Calculated properties

Within HSE06 on r2SCAN geometries, a Ga atom (bonded to 4 O; 3.11 Å from the defect) at interstitial H (charge +1; as a hydroxyl; nearest metals Ga at 2.5 Å, In at 2.7 Å, Zn at 2.8 Å, Ga at 3.1 Å and In at 3.1 Å) in amorphous phase of In-Ga-Zn-O with 3:2:1 cation stoichiometry (remark: such values missed their lab check; a learned potential made the glass; includes a lasting rearrangement of the glass) is found to have a ⁷¹Ga quadrupolar coupling constant C_Q of 20.4 MHz.